InSe (indium(II) selenide) (space group R-3), (14-50) slab
functional: r2SCAN+rVV10
remark: may be polar
E_surf: 0.44 J m-2

BF6P (space group P21/c)
functional: r2SCAN+rVV10
V/N: 14.0 Å^3/atom